First-principles data

rhombohedral Ca3Ge2S2 (R-3m); DFT-HSE06; computed band gap 0.68 eV
monoclinic ordered Ba0.25Sr1.75InO3Cl (Cm); DFT-HSE06; computed band gap 3.67 eV
triclinic Pb7Cr8PoO32 (P1); DFT-r2SCAN; computed band gap 0.17 eV
hexagonal LiBaAs (P-6m2); DFT-HSE06; computed band gap 1.22 eV
BaSi2S5 (Fd-3m); DFT-HSE06; computed band gap 3.71 eV
orthorhombic MgInSbTe (Pca2_1); DFT-HSE06; computed band gap 1.78 eV
tetragonal La2SbN (P4/nmm); DFT-HSE06; computed band gap 0.13 eV
monoclinic La9GaSe11 (C2); DFT-HSE06; computed band gap 0.12 eV
Rb4AsBr3 (P21); DFT-HSE06; computed band gap 1.47 eV
cubic Li2MoO4 (Fd-3m); DFT-HSE06; computed band gap 5.48 eV
trigonal HgMo2Te4 (P-3m1); DFT-HSE06; computed band gap 1.11 eV
tetragonal Ba2VReO8 (I-4); GW (G0W0@r2SCAN); computed band gap 4.24 eV